First-principles data

DFT (r2SCAN) predicts that BaCaBiBr (R-3m) (-4.5% uniaxial strain along [1-100]) has a strain averaged over the two transverse directions of 1.683 %.
DFT (r2SCAN) gives Ag2 Mg2 Sr1 (I4/mmm) (cell parameters taken from SrMg$_{2}$Zn$_{2}$) a DOS within ~0.2 eV of E$_{F}$ of 0.497 states/eV per atom.
MS-PBEl predicts that Co1 Lu1 (Cmcm) has a formation energy of -0.16 eV atom⁻¹.
evGW@r2SCAN gives Nb1 O5 V1 (P4/nmm) ([001] axis strained by +2%, remaining dimensions unchanged) a calculated E$_{g}$ (direct) of 4.095 eV.